First-principles data

With PET-OMat-S (machine-learned potential), we obtain for Se_As in PtNaRbAs2 in Cmcm (sublattice concentration 1/16) a ΔE_sub of -0.42 eV.
With SevenNet-l3i5+D3(BJ) (machine-learned potential), we obtain for Cd_Ag in SnAg2MgS4 in P-42m (sublattice concentration 1/8) a ΔE_sub of -0.77 eV.
Calculations on Au_Pd (next to 3 Ge and 9 Pd) in Pd25Ge9 in P-3 (sublattice concentration 1/25) with r2SCAN+D3(BJ) yield a ΔE_sub of 0.64 eV.
With SevenNet-l3i5 (machine-learned potential), we obtain for Sn_Ta in a sheet of Ta2PtSe6 (sublattice concentration 1/6) a ΔE_sub of 1.93 eV.
Calculations on Si_Ga (site 3 of 4) in Al3Ga4N5P2 in Cm (sublattice concentration 1/8) with DFT (r2SCAN) yield a ΔE_sub of 0.32 eV.
With WC, we obtain for Ga_Tl in Pt2Tl2O7 in Fd-3m (sublattice concentration 1/8) (remark: doubtful: it includes the strain energy of another functional's geometry) a ΔE_sub of -1.90 eV.
Calculations on Re_W (site 1 of 3) in Rh5W3 in Amm2 (sublattice concentration 1/12) with r2SCAN+SOC (remark: doubtful: it includes the strain energy of another functional's geometry) yield a ΔE_sub of 0.24 eV.
Calculations on Cd_In in AlGa4InP6 in C2 (sublattice concentration 1/4) with PET-MAD-S 1.6 (machine-learned potential) yield a ΔE_sub of 0.71 eV.
Calculations on Bi_Ni in NiSi2 in Fm-3m (sublattice concentration 1/16) with DFT (PBEsol) (remark: doubtful) yield a ΔE_sub of 6.22 eV.
With hybrid DFT (HSE06), we obtain for W_Nb in L12 Ru3Nb in Pm-3m (sublattice concentration 1/8) (remark: doubtful: it includes the strain energy of another functional's geometry) a ΔE_sub of 0.61 eV.
With DFT (r2SCAN), we obtain for Al_Zn in B2 ZnYb (sublattice concentration 1/16) a ΔE_sub of 0.00 eV.
With DFT (PBEsol), we obtain for Pb_In in Al5InSb6 in P3m1 (sublattice concentration 1/4) a ΔE_sub of 1.09 eV.